{"formula": "clean RuAl(110)", "case": "C atom (bonded to 3 H and Al; one of 2 alike) of intact adsorbed AlHMe2, surface coverage 1.00 nm⁻²", "xc": "PBEsol ΔSCF on r2SCAN+rVV10 geometries", "remark": "not checked against measurements; partly dissociated, with a bond stretched by over 18%; at best metastable, as a reacted form is lower", "core-level C 1s binding-energy shift (relative to C bonded to 3 H and Al in gaseous AlHMe2, after adding the adsorbate-free surface's work function) [eV]": -2.28}
{"formula": "AlCo", "sg": "Pm3̄m, No. 221", "case": "unsupported (110) film with a thickness of 2.99 nm, made, 15 monolayers, 300 K, transport along [001], projected onto atomic spheres", "xc": "PBEsol", "share of the ballistic conductance carried by surface states (over 75% of their weight within 5 Å of the surface) [%]": 24}